DFT results

| Crystal | Symmetry | System | Method | Result |
|---|---|---|---|---|
| Ir | Fm-3m | (111) face, 15.5 Å slab, relaxed in the 1×1 cell, cut between atomic planes 2.22 Å apart, for the outermost Ir atom | r²SCAN | z − z_bulk (z along the outward surface normal) -0.06 Å; in-plane shift Δr_∥ from the bulk lattice site 0.00 Å; Bader charge -0.07 e; nearest-neighbor Ir-Ir distance 2.673 Å |
| Cu | Fm-3m | [1-10] step on the (110) surface, unreconstructed, one layer high, from the vicinal (5 5 -1) surface with terraces 8.9 Å wide, for the Cu atom with 9 neighbours within 3.03 Å | GGA-PBEsol | displacement Δz from the ideal bulk site along the outward normal of the vicinal surface -0.01 Å; average bond length change relative to bulk -0.7 %; mean energy of the filled d states (E_F set to zero) -2.57 eV |
| Ru | P6_3/mmc | [0001] step on the (10-10) surface, unreconstructed, terrace ending in a close pair of planes, one layer high, from the vicinal (6-1-50) surface with terraces 14.8 Å wide, lowest-energy edge termination in PBEsol, whose least coordinated atom is Ru with 7 neighbours, mean over the Ru atoms with 10 neighbours within 3.15 Å | GGA-PBEsol | displacement Δz from the ideal bulk site along the outward normal of the vicinal surface -0.01 Å; average bond length change relative to bulk -0.7 %; mean energy of the filled d states (E_F set to zero) -3.05 eV |
| AlNi | Pm-3m | [1-10] step on the (110) surface, unreconstructed, one layer high, from the vicinal (5 5 -1) surface with terraces 14.3 Å wide, second lowest-energy edge termination in PBEsol at midway chemical potentials, whose least coordinated atom is Ni with 7 neighbours, with 0.5 fewer Al atoms per period than the crystal and its terraces would have, for the Al atom with 9 neighbours within 2.98 Å | GGA-PBEsol | displacement Δz from the ideal bulk site along the outward normal of the vicinal surface 0.01 Å; average bond length change relative to bulk 0.0 % |
| AlRu | Pm-3m | surface step running in the [010] direction on the (100) facet with aluminum termination, unreconstructed, one layer high, from the vicinal (501) surface with terraces 14.9 Å wide, second lowest-energy edge termination in PBEsol at midway chemical potentials, whose least coordinated atom is Al with 8 neighbours, with 0.5 fewer Al atoms per period than the crystal and its terraces would have, mean over the Al atoms with 9 neighbours within 3.09 Å | GGA-PBEsol | displacement Δz from the ideal bulk site along the outward normal of the vicinal surface -0.18 Å; average bond length change relative to bulk -2.6 % |
| ScAl3 | - | close-packed ledge of type A, with a fourfold microfacet, on (111)-oriented surfaces, L12 structure, unreconstructed, one layer high, from the vicinal (112) surface with terraces 6.7 Å wide, lowest-energy edge termination in PBEsol at midway chemical potentials, whose least coordinated atom is Sc with 7 neighbours, with 0.33 more Sc atoms per period than the crystal and its terraces would have, for the Al atom with 7 neighbours within 3.46 Å | GGA-PBEsol | displacement Δz from the ideal bulk site along the outward normal of the vicinal surface -0.02 Å; average bond length change relative to bulk -1.6 % |
| TiN | Fm-3m | [010] step on the (100) surface, unreconstructed, one layer high, from the vicinal (501) surface with terraces 10.5 Å wide, mean over the Ti atoms with 5 neighbours within 2.53 Å | GGA-PBEsol | displacement Δz from the ideal bulk site along the outward normal of the vicinal surface -0.15 Å; average bond length change relative to bulk -1.8 %; mean energy of the filled d states (E_F set to zero) -3.59 eV |
| NiSi2 | - | type-B ledge (close-packed, with a triangular microfacet as its riser) on the (111)-oriented surface, fluorite structure, unreconstructed, terrace ending in a whole Si-Ni-Si layer, one layer high, from the vicinal (221) surface with terraces 11.0 Å wide, second lowest-energy edge termination in PBEsol at midway chemical potentials, whose least coordinated atom is Ni with 4 neighbours, with 1 fewer Si atom per period than the crystal and its terraces would have, for the Ni atom with 4 neighbours within 2.80 Å | GGA-PBEsol | displacement Δz from the ideal bulk site along the outward normal of the vicinal surface -0.23 Å; average bond length change relative to bulk -3.5 %; mean energy of the filled d states (E_F set to zero) -2.13 eV |